First-principles data

ωB97M-V//r2SCAN+rVV10 gives the reaction O-H* + GaMe3 → O-GaMe2* + CH4 (first ligand exchange) on Si(100)-(2×1) with each dimer carrying OH on one atom and H on the other, OH always on the same side of the row (cell cross-section 1.18 nm² parallel to the surface) (remark: r2SCAN+rVV10 missed its lab check on barriers; includes a rearrangement after desorption) an overall barrier height, largest energy difference between any state and a later, higher one, counting desorption of 1.09 eV. scalar-relativistic PBE0 gives a pair of neutral Cu and Tc atoms in vacuum (lowest-energy state found, with respect to the isolated atoms) (remark: not checked against measurements) an interaction energy at a separation of 0.3 Å of 7965.1 eV, an interaction energy at a separation of 0.35 Å of 5355.5 eV, an interaction energy at a separation of 0.4 Å of 3708.2 eV, an interaction energy at a separation of 0.45 Å of 2644.6 eV, an interaction energy at a separation of 0.5 Å of 1943.9 eV and an interaction energy at a separation of 0.6 Å of 1035.3 eV. r2SCAN+rVV10 gives planar-constrained hexagonal h-AlN doped with Si on 12.5% of cation sites and charge-balanced by 4.17% cation vacancies (fully relaxed Al<sub>40</sub>Si<sub>6</sub>N<sub>48</sub> supercell, one special quasi-random structure) a mean q<sub>B</sub>(Al) of 2.53 e, a mean q<sub>B</sub>(Si) of 3.16 e and a mean q<sub>B</sub>(N) of -2.50 e. transition-state theory with Eckart tunneling on PW6B95-D3(BJ)//ωB97X-D3(BJ) predicts that the abstraction SiH<sub>2</sub>Cl<sub>2</sub>(g) + H(g) → SiH<sub>2</sub>Cl(g) + HCl(g) (remark: part of the path wasn't followed, so the barrier may be higher) has a log₁₀ of the rate coefficient in cm³ molecule⁻¹ s⁻¹ at 100 °C in the high-pressure limit of -16.6, a log₁₀ of the rate coefficient in cm³ molecule⁻¹ s⁻¹ at 200 °C in the high-pressure limit of -15.2, a log₁₀ of the rate coefficient in cm³ molecule⁻¹ s⁻¹ at 300 °C in the high-pressure limit of -14.4 and a log₁₀ of the rate coefficient in cm³ molecule⁻¹ s⁻¹ at 400 °C in the high-pressure limit of -13.7. scalar-relativistic r2SCAN predicts that a pair of neutral H and Fe atoms in vacuum (lowest-energy electronic solution found) has a relative energy E<sub>rel</sub> of the second-lowest vs. the lowest electronic configuration found at 0.05 Å of 0.11 eV, a relative energy E<sub>rel</sub> of the second-lowest vs. the lowest electronic configuration found at 0.07 Å of 0.19 eV, a relative energy E<sub>rel</sub> of the second-lowest vs. the lowest electronic configuration found at 0.1 Å of 0.13 eV, a relative energy E<sub>rel</sub> of the second-lowest vs. the lowest electronic configuration found at 0.125 Å of 0.14 eV, a relative energy E<sub>rel</sub> of the second-lowest vs. the lowest electronic configuration found at 0.15 Å of 0.35 eV and a relative energy E<sub>rel</sub> of the second-lowest vs. the lowest electronic configuration found at 0.2 Å of 0.55 eV. HSE06 on r2SCAN geometries gives an O atom (neighbours Ga at 1.87 Å (which has 5 O), Ga at 1.99 Å (5 O), In at 2.08 Å (6 O); 2.54 Å from the defect) at interstitial H (charge -1; as H on metal; nearest metals In at 1.9 Å, In at 1.9 Å, Ga at 2.5 Å, Ga at 2.6 Å and In at 3.2 Å) in amorphous In-Ga oxide (In:Ga = 2:1) (remark: such values missed their lab check; a learned potential made the glass; usually not the lowest form at this charge; includes a lasting rearrangement of the glass) a ¹⁷O NMR quadrupolar coupling parameter C_Q of 5.19 MHz and an asymmetry η<sub>Q</sub> of the quadrupole coupling tensor of 0.53. r2SCAN-D4//PBE0-D3(BJ) predicts that the gas-phase reaction [Al(vinyl)Cl2]2 → 2 Al(vinyl)Cl2 (remark: not checked against measurements) has a heat of dissociation at 298 K of 121.3 kJ/mol. transition-state theory on ωB97M-V//r2SCAN+rVV10 predicts that the reaction Hf-O-H* + InMe3 → Hf-O-InMe2* + CH4 (next cycle's ligand exchange; following O-H* + HfCl4 → O-HfCl3* + HCl and then O-HfCl3* + H2O → O-HfCl2(OH)* + HCl and then O-HfCl2(OH)* + H2O → O-HfCl(OH)2* + HCl and then O-HfCl(OH)2* + H2O → O-Hf(OH)3* + HCl; the grafted Hf is bonded to one O and one OH of the surface) on OH-terminated α-cristobalite SiO<sub>2</sub>(101), 4.9 single SiOH/nm² (cell cross-section 1.63 nm² parallel to the surface) (remark: r2SCAN+rVV10 missed its lab check on barriers) has a log10 of the rate in s⁻¹ per unoccupied site for gas-phase reactant at 1 Torr crossing the barrier at 100 °C of 0.3, a log10 of the rate in s⁻¹ per unoccupied site for gas-phase reactant at 1 Torr crossing the barrier at 200 °C of 0.1, a log10 of the rate in s⁻¹ per unoccupied site for gas-phase reactant at 1 Torr crossing the barrier at 300 °C of 0.0, a log10 of the rate in s⁻¹ per unoccupied site for gas-phase reactant at 1 Torr crossing the barrier at 400 °C of -0.1, a log10(k/s⁻¹) from the adsorbed state at 100 °C of 1.8 and a log10(k/s⁻¹) from the adsorbed state at 200 °C of 4.0. harmonic transition-state theory on r2SCAN+rVV10//rev-vdW-DF2 predicts that the reaction Mo(N(CH3)2)4* → Mo(CH3NCH2)(N(CH3)2)3* + H* on Mo(110) precovered with 9.1 C per nm² (1.75 nm² cell) (remark: the same calculation in rev-vdW-DF2 missed its lab check on clean surfaces' barriers; the surface itself rearranges; the layer rearranges into a lower form than its reference; the layer has a lower arrangement that the search missed; counts from the reactant's rearranged layer; may include a further rebuilding of the surface) has a common logarithm of the rate constant of the back reaction in s⁻¹ per site, at 300 °C and unit coverages of -0.6. PBEsol (partly with r2SCAN force constants) + T-matrix and Boltzmann transport gives a substitutional tin impurity at the arsenic site in InAs (defects of charge -1 at 1 × 10²⁰ cm⁻³, no scattering by free electrons or holes) (remark: the same calculation in r2SCAN missed its lab check on dopants that give free carriers; the defect's scattering is probably a little low; the host's gap nearly or wholly closes in this functional) a κ<sub>L</sub> at 200 K of 21.5 W/m·K, a κ<sub>L</sub> at 400 K of 10.7 W/m·K and a κ<sub>L</sub> at 600 K of 6.90 W/m·K. CCSD(T)//ωB97X-D3(BJ) predicts that the PH<sub>3</sub>⁺ + Au⁻ ion-pair channel in gas-phase electron–Au(PH<sub>3</sub>) collisions (remark: not checked against measurements) has a thermochemical onset at 0 K of 8.39 eV. harmonic transition-state theory on rev-vdW-DF2 predicts that RhCl₃* + Al* -> RhCl₂* + AlCl* on Rh (111) (remark: this method missed its lab check on barriers; no saddle, as the path falls straight to the products) has a log10 of the forward rate coefficient in s⁻¹ per surface site at 200 °C, for unit coverages of the reactants of 12.6, a log10 of the forward rate coefficient in s⁻¹ per surface site at 300 °C, for unit coverages of the reactants of 12.5 and a log10 of the forward rate coefficient in s⁻¹ per surface site at 400 °C, for unit coverages of the reactants of 12.4. r2SCAN+rVV10 gives the reaction RuCp2 → C10H9Ru* + H* (by C-H scission, with the H going to the surface's N; RuCp2 = bis(cyclopentadienyl)ruthenium) at a full inhibitor layer of butanal (bound by butanal → C4H7O* + ½ H2; 5.6 per nm²) on clean TiN(100) (cell footprint 1.78 nm²) (remark: not checked against measurements; a spectator ligand has slipped on or left its metal; the inhibitors move aside, over an unknown barrier) a ΔE<sub>r</sub> for forming the adsorbed products from the non-interacting reactants of 2.99 eV. ωB97M-V//ωB97X-D3(BJ) gives the abstraction MoO<sub>2</sub>Cl<sub>2</sub>(g) + H(g) → MoO<sub>2</sub>Cl(g) + HCl(g) (remark: this method missed its lab check on transition metals' reaction enthalpies) a ΔH<sub>rxn</sub> at 298 K of -31.5 kJ/mol, a Gibbs free energy change for the reaction at 100 °C and 1 bar of -52.3 kJ/mol, a Gibbs free energy change for the reaction at 200 °C and 1 bar of -57.5 kJ/mol, a Gibbs free energy change for the reaction at 300 °C and 1 bar of -62.3 kJ/mol and a Gibbs free energy change for the reaction at 400 °C and 1 bar of -66.9 kJ/mol. DFT-r2SCAN predicts that an O atom (of a hydroxyl; neighbours Zn at 1.96 Å (which has 3 O), Zn at 2.16 Å (5 O), In at 2.22 Å (3 O); H at 0.984 Å; 0.98 Å from the defect) at interstitial H (charge -1; as a hydroxyl; nearest metals Zn at 2.3 Å, Zn at 2.6 Å, In at 2.9 Å, In at 3.0 Å and In at 3.3 Å) in amorphous InGaZnO4 of low density (5.24 g/cm³) (remark: such values missed their lab check; a learned potential made the glass; metals trap two of the electrons, and in HSE06 such forms are almost never as stable as charge +1) has a ¹⁷O NMR quadrupolar coupling parameter C_Q of -4.87 MHz and an asymmetry η<sub>Q</sub> of the quadrupole coupling tensor of 0.36. HSE06 on r2SCAN+rVV10 geometries predicts that the 180° domain wall on (010) in polar orthorhombic (Pca21) Hf0.125Zr0.875O2 (with the tetragonal pattern reversed and the polar layers in register, which is locally Pbca, one random arrangement of 168 sites) (remark: not checked against measurements) has a σ<sub>DW</sub> of 8 mJ/m² and a mean barrier for the wall to move one step, held flat (with oxygen staying in its cation tetrahedron) of 478 mJ/m².